Simulation summary

[HSE06 on r²SCAN geometries] non-crystalline In-Ga oxide of metal composition In:Ga = 1:5, O atom (bonded to 3 Ga; 3.49 Å from the defect) at an O vacancy with one H 4.1 Å away (charge +1; as H on metal; the missing O was bonded to 3 Ga; the metals nearest to the vacant site are Ga at 2.2 Å, Ga at 2.6 Å, Ga at 2.9 Å, Ga at 3.1 Å and Ga at 3.1 Å) (remark: such values missed their lab check; a learned potential made the glass): ¹⁷O C_Q = 6.59 MHz
[r2SCAN meta-GGA] amorphous phase of In-Ga-Zn-O with 2:3:1 cation stoichiometry, O atom (bonded to 2 In and 1 Ga; 2.85 Å from the defect) at an O vacancy (charge +2; the missing O was bonded to 2 In, 1 Ga and 1 Zn; nearest metals In at 2.3 Å, Zn at 2.3 Å, In at 2.9 Å, Ga at 2.9 Å and Ga at 3.4 Å) (remark: such values missed their lab check; a learned potential made the glass): ¹⁷O C_Q = 5.10 MHz, EFG asymmetry parameter η = 0.70
[r2SCAN meta-GGA] amorphous Ga-Zn oxide (Ga:Zn = 1:2), O atom (bonded to 1 Ga and 3 Zn; 2.48 Å from the defect) at an O vacancy (charge 0; the missing O was bonded to 1 Ga and 2 Zn; nearest metals Zn at 1.3 Å, Ga at 1.6 Å, Zn at 2.2 Å, Zn at 3.4 Å and Ga at 3.4 Å) (remark: such values missed their lab check; a learned potential made the glass): ¹⁷O C_Q = 2.63 MHz, EFG asymmetry parameter η = 0.52
[HSE06 on r²SCAN geometries] amorphous phase of InGaZnO4 (3 K/ps quench), O atom (bonded to 2 In, 1 Ga and 1 Zn; 3.96 Å from the defect) at interstitial H (charge -1; as a hydroxyl; nearest metals Zn at 2.5 Å, In at 2.6 Å, In at 2.7 Å, In at 2.7 Å and In at 2.7 Å) (remark: such values missed their lab check; a learned potential made the glass; metals trap two of the electrons, and in HSE06 such forms are almost never as stable as charge +1; includes a lasting rearrangement of the glass): ¹⁷O C_Q = 2.38 MHz
[r2SCAN meta-GGA] amorphous phase of In-Ga-Zn-O with 10:1:1 cation stoichiometry, O atom (bonded to 2 In and 1 Ga; 3.94 Å from the defect) at an O vacancy (charge +2; the missing O was bonded to 4 In; nearest metals In at 2.2 Å, In at 2.4 Å, In at 2.7 Å, In at 2.8 Å and In at 3.5 Å) (remark: such values missed their lab check; a learned potential made the glass): ¹⁷O C_Q = 5.29 MHz, EFG asymmetry parameter η = 0.35
[LAK on r²SCAN geometries] amorphous phase of In-Ga-Zn-O with 2:1:3 cation stoichiometry, O atom (bonded to 2 In, 1 Ga and 1 Zn at 1.88 to 2.40 Å), pristine structure from quench run 7 (remark: such values missed their lab check; a learned potential made the glass; the sign means little, as η is near 1): ¹⁷O C_Q = 3.33 MHz
[HSE06 on r²SCAN geometries] non-crystalline Ga-Zn oxide of metal composition Ga:Zn = 2:1, O atom (bonded to 2 Ga and 1 Zn; to 3 Ga without the defect; 2.54 Å from the defect) at interstitial H (charge +1; as a hydroxyl; nearest metals Ga at 2.4 Å, Zn at 2.5 Å, Zn at 2.6 Å, Ga at 2.7 Å and Ga at 3.0 Å) (remark: such values missed their lab check; a learned potential made the glass; includes a lasting rearrangement of the glass): ¹⁷O C_Q = 5.36 MHz
[r²SCAN with semicore states] non-crystalline In-Zn oxide of metal composition In:Zn = 2:1, O atom (bonded to 3 In and 1 Zn at 1.94 to 2.50 Å), pristine structure from quench run 7 (remark: such values missed their lab check; a learned potential made the glass): ¹⁷O C_Q = -2.36 MHz
[LAK on r²SCAN geometries] non-crystalline In-Ga oxide of metal composition In:Ga = 2:1, O atom (bonded to 3 In and 1 Ga at 1.91 to 2.27 Å), pristine structure from quench run 5 (remark: such values missed their lab check; a learned potential made the glass): ¹⁷O C_Q = -1.68 MHz
[HSE06 on r²SCAN geometries] non-crystalline In-Ga oxide of metal composition In:Ga = 1:2, O atom (bonded to 2 In and 1 Ga; to 2 In and 2 Ga without the defect; 2.24 Å from the defect) at an O vacancy (charge +2; the missing O was bonded to 2 In and 2 Ga; nearest metals Ga at 2.3 Å, In at 2.4 Å, Ga at 2.4 Å, In at 2.4 Å and Ga at 3.3 Å) (remark: such values missed their lab check; a learned potential made the glass): ¹⁷O C_Q = 4.80 MHz
[r2SCAN meta-GGA] amorphous phase of In-Ga-Zn-O with 1:3:6 cation stoichiometry, O atom (bonded to 2 In and 2 Zn; 2.58 Å from the defect) at an O vacancy with one H 2.3 Å away (charge -1; as H on metal; the missing O was bonded to 1 Ga and 3 Zn; the metals nearest to the vacant site are Ga at 1.5 Å, Zn at 1.7 Å, Zn at 1.7 Å, Zn at 2.6 Å and In at 3.4 Å) (remark: such values missed their lab check; a learned potential made the glass; metals trap two of the electrons, and in HSE06 such forms are almost never as stable as charge +1): ¹⁷O C_Q = -1.53 MHz, EFG asymmetry parameter η = 0.36
[HSE06 on r²SCAN geometries] amorphous Ga-Zn oxide (Ga:Zn = 5:1), O atom (bonded to 3 Ga; 3.38 Å from the defect) at interstitial H (charge -1; as a hydroxyl; nearest metals Zn at 2.5 Å, Ga at 2.5 Å, Zn at 2.6 Å, Ga at 2.8 Å and Ga at 3.0 Å) (remark: such values missed their lab check; a learned potential made the glass; metals trap two of the electrons): ¹⁷O C_Q = 6.00 MHz
[LAK on r²SCAN geometries] amorphous phase of In-Ga-Zn-O with 1:4:1 cation stoichiometry, O atom (bonded to 2 Ga and 1 Zn; 2.26 Å from the defect) at interstitial H (charge +1; as a hydroxyl; nearest metals Ga at 2.4 Å, Ga at 2.6 Å, In at 2.6 Å, Zn at 2.8 Å and In at 3.3 Å) (remark: such values missed their lab check; a learned potential made the glass; includes a lasting rearrangement of the glass): ¹⁷O C_Q = 3.38 MHz
[r²SCAN with semicore states] non-crystalline In-Zn oxide of metal composition In:Zn = 5:1, O atom (bonded to 3 In and 1 Zn at 2.03 to 2.39 Å), pristine structure from quench run 4 (remark: such values missed their lab check; a learned potential made the glass): ¹⁷O C_Q = 4.50 MHz
[r2SCAN meta-GGA] amorphous In-Ga-Zn oxide (In:Ga:Zn = 3:1:1), O atom (bonded to 2 In and 1 Zn; 3.28 Å from the defect) at an O vacancy holding one H (charge +1; as H on metal; the missing O was bonded to 2 In and 2 Zn; nearest metals Zn at 1.9 Å, Zn at 1.9 Å, In at 2.1 Å, In at 2.5 Å and Zn at 3.7 Å) (remark: such values missed their lab check; a learned potential made the glass): ¹⁷O C_Q = 3.54 MHz, EFG asymmetry parameter η = 0.38
[LAK on r²SCAN geometries] amorphous phase of In-Ga-Zn-O with 1:1:2 cation stoichiometry, O atom (bonded to 1 Ga and 2 Zn; 3.20 Å from the defect) at interstitial H (charge -1; as a hydroxyl; nearest metals Zn at 2.5 Å, Zn at 2.6 Å, Zn at 2.6 Å, Zn at 2.6 Å and In at 2.7 Å) (remark: such values missed their lab check; a learned potential made the glass; it may ionize in a larger cell; metals trap two of the electrons, and in HSE06 such forms are almost never as stable as charge +1; includes a lasting rearrangement of the glass): ¹⁷O C_Q = -3.89 MHz
[r²SCAN with semicore states] non-crystalline In-Zn oxide of metal composition In:Zn = 1:2, O atom (bonded to 2 In and 2 Zn at 1.90 to 2.61 Å), pristine structure from quench run 3 (remark: such values missed their lab check; a learned potential made the glass): ¹⁷O C_Q = 2.90 MHz
[r2SCAN meta-GGA] amorphous Ga-Zn oxide (Ga:Zn = 1:1), O atom (bonded to 3 Ga; to 3 Ga and 1 Zn without the defect; 2.78 Å from the defect) at an O vacancy holding one H (charge -1; as H on metal; the missing O was bonded to 1 Ga and 3 Zn; nearest metals Zn at 1.7 Å, Zn at 1.9 Å, Ga at 2.2 Å, Zn at 2.6 Å and Ga at 3.2 Å) (remark: such values missed their lab check; a learned potential made the glass; metals trap two of the electrons): ¹⁷O C_Q = 4.18 MHz, EFG asymmetry parameter η = 0.52
[LAK on r²SCAN geometries] non-crystalline In-Zn oxide of metal composition In:Zn = 1:1, O atom (bonded to 2 In and 2 Zn; 3.80 Å from the defect) at interstitial H (charge -1; as a hydroxyl; nearest metals Zn at 2.3 Å, In at 2.5 Å, Zn at 2.5 Å, Zn at 2.7 Å and In at 3.0 Å) (remark: such values missed their lab check; a learned potential made the glass; it may ionize in a larger cell; metals trap two of the electrons, and in HSE06 such forms are almost never as stable as charge +1; includes a lasting rearrangement of the glass): ¹⁷O C_Q = 2.06 MHz
[r2SCAN meta-GGA] amorphous Ga2O3, O atom (bonded to 3 Ga; 2.64 Å from the defect) at an O vacancy holding one H (charge +1; as H on metal; the missing O was bonded to 3 Ga; nearest metals Ga at 1.6 Å, Ga at 2.8 Å, Ga at 3.0 Å, Ga at 3.1 Å and Ga at 3.3 Å) (remark: such values missed their lab check; a learned potential made the glass): ¹⁷O C_Q = 4.96 MHz, EFG asymmetry parameter η = 0.55
[r2SCAN meta-GGA] non-crystalline In-Zn oxide of metal composition In:Zn = 1:5, O atom (bonded to 4 Zn; 3.33 Å from the defect) at an O vacancy (charge +2; the missing O was bonded to 1 In and 3 Zn; nearest metals Zn at 2.2 Å, In at 2.3 Å, Zn at 2.3 Å, Zn at 2.5 Å and Zn at 3.3 Å) (remark: such values missed their lab check; a learned potential made the glass): ¹⁷O C_Q = 0.63 MHz, EFG asymmetry parameter η = 0.60